Computed values

r²SCAN predicts that Al3Ni2Co in P-3m1, No. 164 has a DOS near EF (about ±0.4 eV) of 0.569 states/eV per atom. LDA gives a neutral W vacancy in WCu in P4/mmm (under -3% of biaxial strain in the (001) plane, 32-atom cell) a DOS near EF (about ±0.4 eV) of 0.649 states/eV per atom. PBEsol predicts that a Cd substitutional on Mg (Cd_Mg) in C15 LaMg2 (1 out of 16) has a DOS near EF (about ±0.4 eV) of 0.973 states/eV per atom. r²SCAN gives a B substitutional on C (B_C) (next to 2 Hf and 4 Ta) in Ta2Hf3C5 in Immm, No. 71 (20% B doping) a DOS near EF (about ±0.4 eV) of 0.200 states/eV per atom. r²SCAN gives an O substitutional on N (O_N) (next to 6 Hf) in ZrHf3C2N2 in Pmm2, No. 25 (25% O doping) a DOS near EF (about ±0.4 eV) of 0.209 states/eV per atom. SCAN gives fluorite-type CuAl2 a DOS near EF (about ±0.4 eV) of 0.263 states/eV per atom. PBE+D3(BJ) gives N substituting for S (next to 3 Nb) in NbMoS4 in P-6m2 (1 in 16) (remark: doubtful: the average over energy may be far from the value at the Fermi level itself, and can even change the other way) a DOS near EF (about ±0.4 eV) of 0.347 states/eV per atom. PBEsol gives SnSi3C4 in Cm, No. 8 a DOS near EF (about ±0.4 eV) of 0.231 states/eV per atom. PBE gives Ag3CaLi2 in P-3m1, No. 164 a DOS near EF (about ±0.4 eV) of 0.378 states/eV per atom and a highest Γ-point phonon frequency of the simulation cell of 328.8 cm⁻¹. rev-vdW-DF2 gives an Au substitutional on Pd (Au_Pd) (site 2 of 3) in Pd4Y3 in R-3, No. 148 (1 out of 16) a DOS near EF (about ±0.4 eV) of 0.558 states/eV per atom. PBEsol gives Ni2ZnO4 in Fd-3m, No. 227 a DOS near EF (about ±0.4 eV) of 0.537 states/eV per atom, a spin polarization near the Fermi level of 81.13 % and a maximum site-projected spin moment of 0.748 μ_B. PBEsol gives a vanadium substitutional on Zr (site 2 of 2) in TaZrC2 in P-3m1, No. 164 (1 out of 9) a DOS near EF (about ±0.4 eV) of 0.286 states/eV per atom. PBE gives an ultrathin sheet of NbTaHf2Se8 a DOS near EF (about ±0.4 eV) of 0.420 states/eV per atom and an enthalpy of mixing from the two-dimensional end members HfTaSe4 and HfNbSe4 of the same structure type of -1.430 meV atom⁻¹. PBEsol predicts that an ultrathin sheet of VS2 has a DOS near EF (about ±0.4 eV) of 0.559 states/eV per atom, a spin polarization near the Fermi level of -0.97 % and a maximum site-projected spin moment of 0.337 μ_B. TPSS predicts that a S substitutional on N (S_N) in MoTi2CN2 in P-6m2, No. 187 (1 out of 8) has a DOS near EF (about ±0.4 eV) of 0.550 states/eV per atom. PBE gives an Al substitutional on Zn (Al_Zn) (site 3 of 3) in Zn3CoO4 in Pm, No. 6 (1 out of 12) (remark: doubtful) a DOS near EF (about ±0.4 eV) of 0.142 states/eV per atom.